Simulation summary

ordered Hf0.5Zr0.5Cl4 (P2) by PET-MAD-S 1.6+D3(BJ) (machine-learned potential) => B0 12 GPa
C54 TiSi2 (Fddd), Mn-on-Ti substitution (Mn_Ti), 1-in-12 replacement by PET-OMat-S (machine-learned potential) => ΔE_sub 0.96 eV
MgGeP2 (I-42d) by DFT-PBEsol => average volume per atom 21.9 A^3/atom
In2GaAl3P3As3 (010) (Cm), 6.1-Å-thick slab by DFT-r2SCAN => E_surf 0.87 J/m2
ordered TiGa0.5Al0.5 (110) (Pmmm), 9.3-Å-thick slab by DFT-PBEsol => electronic density of states near the Fermi level (within about 0.2 eV) 1.124 states/eV per atom
AlAs, (110) slab, film thickness ~12 Å by DFT-r2SCAN => electron affinity (EA) 4.27 eV
TiSi4C5 (R3m), B substituting for C (site 2 of 5), 1 in 20 by DFT (LDA) => calculated largest energy gap near the Fermi level 0.480 eV, calculated occupied-unoccupied gap 0.000 eV
CdZn4Se5 (R3m), (11-20) surface, 6.1 Å film by PET-MAD-S 1.6+D3(BJ) (machine-learned potential) => E_surf 0.57 J/m2